DFT results

formula; symmetry; functional; worst-axis resistivity scaling figure of merit ρ0 × λ [×10⁻¹⁶ Ω m²]
NiPtZr4; No. 97; r²SCAN; 17.4